DFT results

monolayer boron phosphide on a polar monolayer of α-In2Se3-type Ga2S3 (2×2 on √3×√3 cells, rotated by 30°, the polar layer strained to fit, as the polar layer's dipole switches from away from boron phosphide to toward it) was studied in HSE06-D3(BJ) on r²SCAN+rVV10 geometries (remark: not checked against measurements), where its change in energy equals 0.75 meV/Å² and its change in the electrostatic potential step (vacuum above minus below) equals 3.026 V.